intermetallic NiCu2Pt (F-43m, No. 216); LDA; DOS within ~0.2 eV of EF: 1.017 states/eV per atom; avg. Fermi velocity vF: 2.086 10⁵ m/s; largest single-site spin moment (m_max): 0.000 μ_B; spin polarization around the Fermi energy: -38.85 %
intermetallic TaMo (P4/nmm, No. 129), 2/2 SL; PBE; volume: 17 Å3/atom